First-principles data

HSE06 gives MgZn2N2 (space group P-3m1) a calculated direct band gap of 1.46 eV and a ρ_calc of 5.56 g cm⁻³.

r²SCAN gives IrSiTc6 (space group P-6m2) a V/N of 14 Å³/atom.

r²SCAN gives YZn5 (space group P6/mmm) a ρ_calc of 6.96 g cm⁻³, a ΔE vs. competing phases of -5 meV/atom, a cohesive energy (E_coh) of 2.26 eV per atom and a density of states at the Fermi level of 0.30 per eV per atom.

r²SCAN predicts that As4BaCu4Ra (space group P4mm) has a net spin moment of 0.0 μB/atom.

r²SCAN+rVV10 predicts that BaIr2As2 (space group I4/mmm) has a V/N of 21 Å³/atom.

r²SCAN gives Sc3Ga5O12 (space group P21) an electron effective mass m* of 0.41 mₑ.

r²SCAN+rVV10, for the best-conducting or the mean polarisation gives Ca3Cu2NaO6 (space group Cm) a lowest plasmon energy (best-conducting or mean polarization) of 2.57 eV.

r²SCAN predicts that As2HgNa4 (space group R-3m) has a high-frequency dielectric constant of 5.84.

r²SCAN, of the electrons alone, at long wavelengths gives MgSbSe2I (space group C2/m) a double refraction of 0.575 and an optical refractive index of 2.843.

r²SCAN+rVV10 gives As2PtRb2 (space group Cmcm) a ρ_calc of 5.73 g cm⁻³, a ΔE vs. competing phases of -10 meV/atom and a cohesive energy (E_coh) of 3.38 eV per atom.

HSE06 predicts that elpasolite AgCl6Cs2In has a calculated direct band gap of 2.37 eV.

r²SCAN gives NaO2Sb (space group C2/c) a high-frequency dielectric constant of 4.08, a wavenumber of the softest optical phonon of 59 cm-1, a maximum zone-center phonon frequency with LO-TO splitting of 661 cm-1 and an in-phase vibration frequency of Na and its periodic replicas of 180 cm-1.

PBE with spin-orbit coupling, by independent particles and with the shift to HSE06's gap, at long wavelengths predicts that MgNb2O9Pb3 (space group Cmmm) (gap: HSE06, wavelength: 589, thickness: 500) has a zero-frequency IPA refractive index n(0) including spin–orbit interaction of 2.62 and a static-limit birefringence Δn(0) at the independent-particle level (SOC included) of 0.064.

r²SCAN gives K2ScReO6 (space group Fm-3m) a r2SCAN high-frequency relative permittivity of 5.07.

r²SCAN gives HfNSc2 (space group P6_3/mmc) a net spin moment of 0.0 μB/atom.

r²SCAN+rVV10 predicts that Cl4Hg2Sn (space group I4/m) has a calculated bandgap of 0.5 eV.

r²SCAN predicts that BaPtRa7 (space group I4mm) has an enthalpy of formation of -0.2 eV per atom.

r²SCAN+rVV10 predicts that BaPdS2 (space group Cmcm) has a ρ_calc of 5.05 g cm⁻³, a ΔE vs. competing phases of 15 meV/atom and a cohesive energy (E_coh) of 4.65 eV per atom.

PBEsol, with HSE06's band energies predicts that H4K2Mg (space group I4/mmm) (carriers: holes) has a density of states effective mass m*d of holes from HSE06 bands of 3.21 mₑ.

HSE06 predicts that CaLiSb (space group Pnma) has a calculated bandgap of 1.2 eV.

r²SCAN+rVV10 gives KP2Re (space group P6_3/mmc) an enthalpy of formation of -0.4 eV per atom.

r²SCAN+rVV10 predicts that BeSb2 (space group P-3m1) has a V/N of 26 Å³/atom.

r²SCAN+rVV10 gives CaCu2Si2 (space group I4/mmm) an enthalpy of formation of -0.4 eV per atom.

r²SCAN+rVV10 predicts that AlAs2Cs (space group P4_2/mnm) has a calculated direct band gap of 1.90 eV.

r²SCAN+rVV10 predicts that Cl6Cu2Zr (space group R-3) has a net spin moment of 0.0 μB/atom.

r²SCAN gives As9Ca (space group R-3m) a solar absorption efficiency of a flat surface of 18 %, a −Re(ε)/Im(ε) at a wavelength of 633 nm of 0.94, a R at 633 nm of 82 %, a light transmittance τv of a layer of thickness 10 nm under daylight illumination of 6 %, a reflectance difference between polarizations at 633 nm of 5 points and an imaginary part of the interband dielectric function averaged over 800–2500 nm of 119.1.

r²SCAN gives CoSb3 (space group Im-3) a ρ_calc of 7.59 g cm⁻³, a ΔE vs. competing phases of -74 meV/atom and a cohesive energy (E_coh) of 3.23 eV per atom. In the lab, CoSb3 (Im-3) shows a density of 7.64 g/cm³ (skutterudite).

PBE predicts that AlCTi2 MAX phase (space group P6_3/mmc) has a net spin moment of 0.0 μB/atom.

r²SCAN+rVV10 predicts that AgCuLu2Te4 (space group P3m1) has an enthalpy of formation of -1.0 eV per atom.

an independent-particle absorption spectrum (r²SCAN+rVV10, shifted to HSE06's gap) predicts that RbSn2F5 (space group Fmm2) has a photon energy at α = 1 × 10⁴ cm⁻¹ of 4.41 eV, a high-frequency dielectric constant ε∞ in the independent-particle approximation of 3.24, a difference in optical absorption threshold between polarizations of 0.30 eV and a calculated absorption onset relative to the band gap of 0.01 eV.

r²SCAN+rVV10 gives As2Ca2Cd (space group Cmc2_1) a net spin moment of 0.0 μB/atom.

r²SCAN with independent particles and G0W0's gap, at long wavelengths gives Ba3O9Sb2Y (space group Immm) (gap: G0W0, wavelength: 285, thickness: 500) a static refractive index in the independent-particle approximation of 2.02 and an IPA birefringence Δn(0) in the static limit of 0.015.